According to N12, trigonal SrPbMgH₆ [P3m1] has a ΔE_f of 0.1 eV atom⁻¹.

According to DFT-LDA, tetragonal BaYCuNiO₅ [P4mm] (remark: doubtful: it includes the strain energy of another functional's geometry) has a ΔE_f of -2.3 eV atom⁻¹.

At the r²SCAN level, rhombohedral IrCo₃Ni₃ [R3m] shows a ΔE_f of 0.1 eV atom⁻¹.

At the r2SCAN+D3(BJ) level, trigonal TiSnTaSe₆ [P3m1] shows a ΔE_f of -0.8 eV atom⁻¹.

According to r2SCAN+rVV10, orthorhombic W₆S₃O [Amm2] has a ΔE_f of -0.2 eV atom⁻¹.

According to r²SCAN, tetragonal FeAlGe [P4₂/mmc] has a ΔE_f of 0.0 eV atom⁻¹.

According to SevenNet-0 (machine-learned potential), rhombohedral Sc₄Ag₂NiAl [R-3m] has a ΔE_f of -0.4 eV atom⁻¹.

At the PET-OMat-S (machine-learned potential) level, cubic NbCo₂Ag [Fm-3m] shows a ΔE_f of 0.2 eV atom⁻¹.

According to r²SCAN, tetragonal ordered Cd₀.₂Zn₀.₈Se [I-4m2] has a ΔE_f of -0.8 eV atom⁻¹.

According to r2SCAN+D3(BJ)-ATM, triclinic C₁₀H₆Cl₂CuI₄N₂ [P-1] (remark: doubtful: it includes the strain energy of another functional's geometry) has a ΔE_f of -0.1 eV atom⁻¹.

At the SOGGA11 level, CsRbCd2SbAs [Amm2] (remark: doubtful: it includes the strain energy of another functional's geometry) shows a ΔE_f of -0.3 eV atom⁻¹.

At the BEEF-vdW level, tetragonal Fe₅Ga₄Si [P4/mmm] (remark: doubtful: it includes the strain energy of another functional's geometry) shows a ΔE_f of -0.1 eV atom⁻¹.

At the r²SCAN level, rhombohedral Cd₄Pb₃S₆Se [R3m] shows a ΔE_f of -0.6 eV atom⁻¹.

At the vdW-DF-C09 level, rhombohedral Sc₄Ir₂Zn [R-3m] (remark: doubtful: it includes the strain energy of another functional's geometry) shows a ΔE_f of -0.7 eV atom⁻¹.

According to WC, cubic FeRhPdGa [F-43m] (remark: doubtful: it includes the strain energy of another functional's geometry) has a ΔE_f of -0.3 eV atom⁻¹.

According to mBEEF, orthorhombic Pb₇In₃O₂ [Cmmm] (remark: doubtful: it includes the strain energy of another functional's geometry) has a ΔE_f of -0.2 eV atom⁻¹.

At the r²SCAN level, monoclinic MgCu₂SiSSe₃ [Cm] shows a ΔE_f of -0.7 eV atom⁻¹.

At the r²SCAN level, cubic PbNbS₃ [Pm-3m] shows a ΔE_f of -0.7 eV atom⁻¹.

At the GGA-PBEsol level, tetragonal Ni₅GaAs [P4/mmm] shows a ΔE_f of -0.3 eV atom⁻¹.

According to GGA-PBEsol, orthorhombic InB₃N₃P [Amm2] has a ΔE_f of -0.3 eV atom⁻¹.

According to RPA@PBEsol, cubic Fe₃Zn [Fm-3m] (remark: doubtful: it includes the strain energy of another functional's geometry) has a ΔE_f of 0.0 eV atom⁻¹.

According to PET-MAD-S 1.6 (machine-learned potential), hexagonal ordered Hf₀.₅Ti₀.₅As₀.₅P₀.₅ [P6₃mc] has a ΔE_f of -1.3 eV atom⁻¹.

At the BEEF-vdW level, TiMnAu6 [C2/m] shows a ΔE_f of -0.2 eV atom⁻¹.

At the r2SCAN+rVV10 level, orthorhombic WCuAl [Imma] shows a ΔE_f of -0.1 eV atom⁻¹.

According to mBEEF, orthorhombic ordered In₀.₅Ga₀.₅P₀.₅Sb₀.₅ [Pmmm] (remark: doubtful: it includes the strain energy of another functional's geometry) has a ΔE_f of 0.3 eV atom⁻¹.

At the PET-OMAD-S (machine-learned potential) level, hexagonal ZrGe [P6₃/mmc] (started as wurtzite) shows a ΔE_f of -0.3 eV atom⁻¹.

According to LAK, orthorhombic Nb₂PtPd₃ [Pmm2] (remark: doubtful: it includes the strain energy of another functional's geometry) has a ΔE_f of -0.4 eV atom⁻¹.

According to GGA-PBEsol, orthorhombic AgAu₄PbSn₂ [Pmm2] has a ΔE_f of 0.0 eV atom⁻¹.

At the r2SCAN+rVV10 level, rhombohedral Mg₃Ga₂O₆ [R3m] shows a ΔE_f of -2.5 eV atom⁻¹.

At the r²SCAN level, orthorhombic Hf₃AlP [Cmcm] shows a ΔE_f of -0.7 eV atom⁻¹.

According to optB88-vdW, orthorhombic Ti₄PtNiAl₆ [Imm2] (remark: doubtful: it includes the strain energy of another functional's geometry) has a ΔE_f of -0.5 eV atom⁻¹.

According to optB86b-vdW, cubic Nb₆AlSn [Pm-3] (remark: doubtful: it includes the strain energy of another functional's geometry) has a ΔE_f of -0.2 eV atom⁻¹.